When a C atom (in a molecule with no bond to the surface; bonded to 2 H, N and C; one of 4 alike) of intact adsorbed Hf(NEtMe)4 on α-cristobalite SiO$_2$(101) surface with 4.9 single silanol groups per nm² (0.61 nm⁻² coverage) is calculated with HSE06 ΔSCF on r2SCAN+rVV10 geometries (remark: not checked against measurements; at best metastable, as a reacted form is lower), the C 1s core-level shift with respect to C bound to 2 H, N and C in gaseous TEMAH is 0.07 eV.